Computed values

| formula | symmetry | case | functional | remark | frequency of the lowest Γ-point optical mode (negative values denote imaginary frequencies) [1/cm] |
|---|---|---|---|---|---|
| Bi₂Sb₄SeTe₈ | P3m1, no. 156 | - | PET-OMat-S+D3(BJ) (machine-learned potential) | - | 16.89 |
| SnTiVN₄ | Cmc2₁, no. 36 | - | PET-OMat-S (machine-learned potential) | - | 74.95 |
| Pd₃Si | Pm-3m, no. 221 | - | HSE | - | -117.6 |
| CBr₂Se₄ | Pna2₁, no. 33 | at 0.5 GPa | rVV10 | - | 17.44 |
| Pd₂CuGa | P4/mmm, no. 123 | - | WC | - | 113.2 |
| NaAu3VTe4 | P-43m | - | SevenNet-0 (machine-learned potential) | - | -42.78 |
| Na₃MnCl₅ | I4/mcm, no. 140 | - | HISS | - | -74.47 |
| MgIr₂O₆ | P4₂/mnm, no. 136 | - | MACE-MPA-0 (machine-learned potential) | - | 81.27 |
| B₂NSb | - | 2D sheet, +0.75% biaxial strain in its plane | GGA-PBEsol | - | 123.3 |
| MgPb₃Sn₂Se₆ | P3m1, no. 156 | - | GGA-PBEsol | - | 31.41 |
| C₁₄H₈ClNO₂ | P2₁2₁2₁, no. 19 | at 3 GPa | MACE-MPA-0+D3(BJ) (machine-learned potential) | doubtful: it relaxed to a cell whose proportions differ from the given one's by over 8% | 21.01 |
| HfTiZr₄Si₄ | P4/m, no. 83 | - | PET-OMat-S (machine-learned potential) | - | 108.7 |
| Lu₄P₃Bi | Pm-3m, no. 221 | - | SOGGA11 | - | 23.77 |
| Hf₅Ti₃Cr₆ | Pm, no. 6 | - | PET-OMat-S (machine-learned potential) | - | 41.66 |
| Zr3Ti3Sn2Si | P-62m | - | PET-OMat-S (machine-learned potential) | - | 110.5 |
| YHf₃N₄ | P6₃/mmc, no. 194 | - | GGA-PBEsol | - | 51.25 |